We ran PBEsol on HSE06 geometries on Be on Al's site next to a vacancy of Al in wurtzite AlN (P63mc) (charge -1, spin 3/2, about Cs symmetry) (remark: a state with opposed spins is lower; the ground state is unsure) and found that its total spin-up minus spin-down population of the Al atoms is 0.07 electrons, its total spin-up minus spin-down population of the Be atoms is 0.00 electrons and its total spin-up minus spin-down population of the N atoms is 2.93 electrons.

When a hafnium-for-aluminum substitution next to a silicon-for-aluminum substitution in alpha-alumina (q = -1, S = 1/2, approximately C3 symmetry) is calculated with PBEsol on HSE06 geometries (remark: this charge is never the stable one), the total spin-up minus spin-down population of the Al atoms is 0.06 electrons, the total spin-up minus spin-down population of the Hf atoms is 0.05 electrons, the total spin-up minus spin-down population of the O atoms is 0.44 electrons and the total spin-up minus spin-down population of the Si atoms is 0.44 electrons.